DFT results

Q: What does r2SCAN+rVV10 give for HfCl4 adsorbed on a full inhibitor layer of acetic acid (bound by AcOH + OH* → C2H3O2* + H2O; 4.1 per nm²) on amorphous MoO₃ slab with a surface OH density of 4.1 per nm², modeling the native oxide on molybdenum (cell footprint 1.46 nm²) (remark: a structure isn't fully relaxed; one patch of a glass that a learned potential made; the reference layer relaxed to a lower form)?
A: The smallest separation between an Hf atom of the molecule and an O atom of an inhibitor is 2.36 Å, the minimum Hf(molecule)–O(surface) distance is 2.19 Å, the elevation of the precursor's Hf above the highest non-hydrogen atom of the undisturbed layer is 0.0 Å and the net charge of the adsorbed molecule by Bader charge analysis is -0.08 e.

Task: estimate the r2SCAN+rVV10 result for HfCl4 adsorbed on a full inhibitor layer of methanesulfonic acid (bound by MeSO3H → CH3SO3* + ½ H2; 6.1 per nm²) on W (110), bare (cell footprint 1.48 nm²).
Answer: smallest separation between an Hf atom of the molecule and an O atom of an inhibitor 2.20 Å, elevation of the precursor's Hf above the highest non-hydrogen atom of the undisturbed layer 2.3 Å and net charge of the adsorbed molecule by Bader charge analysis -0.08 e